| Compound | Symmetry | Case | Functional | Capacity on filling it with Li [mAh/g] |
|---|---|---|---|---|
| KFeSi4O10 | P21212 | element: Li | derived from the filling of voids (a learned potential's choice of filling) | 72 |
| K2V(PO4)2 | P-3 | element: Li | derived from the filling of voids (a learned potential's choice of filling) | 82 |